Simulation summary

Formula, System, Functional, Zero-point energy [eV]
gaseous CrOBr⁻, "quintet, anion of: bromooxochromium", ωB97X-D3(BJ), 0.076